First-principles data

YAG (Y3Al5O12) in Ia-3d, Hf on Y's site / HSE (remark: a further charge may be stable; this method missed its lab check) / max. stable charge state q: 1 e / lowest charge state that is stable: 0.00 e
LuNi2Al3 in P6/mmm, r2SCAN structure / GGA-PBEsol / (ρ₀λ)_a, constant mean free path: 17.6 ×10⁻¹⁶ Ω m² / (ρ₀λ)_c, constant mean free path: 13.0 ×10⁻¹⁶ Ω m² / ρ_0λ from the directionally averaged conductivity in the constant-mean-free-path approximation: 15.8 ×10⁻¹⁶ Ω m²
H-covered Ge(001)-2×1, reaction Ge2H6(g) + H* → GeH3* + GeH4(g) (exchange with a surface group; the molecule's Ge atom gives one of its own H atoms to the leaving group, and takes the surface's) at a surface Ge atom, 2.56 nm² cell / transition-state theory on ωB97M-V//r2SCAN+rVV10 (remark: not checked against measurements) / log10(rate/s⁻¹) per free site from the gas at 1 Torr, 300 °C: -8.7 / log10(rate/s⁻¹) per free site from the gas at 1 Torr, 400 °C: -6.9 / log10(rate/s⁻¹) per free site from the gas at 1 Torr, 500 °C: -5.5 / log10[k(300 °C)/s⁻¹], starting from the adsorbed state: -1.8 / log10[k(400 °C)/s⁻¹], starting from the adsorbed state: 0.5 / log10[k(500 °C)/s⁻¹], starting from the adsorbed state: 2.3
the third intermediate in the aqueous cleavage of the Si-N bond of Si(NHSiH3)2(OH)-NHSiH3 (a cluster model of silicon nitride) by water (helped by ethylenediamine), 3 further explicit waters, etchant at 1 mol/L, associative path; at this point: adduct / B3LYP-D4/C-PCM / Si–N_LG distance (LG: leaving group): 2.136 angstrom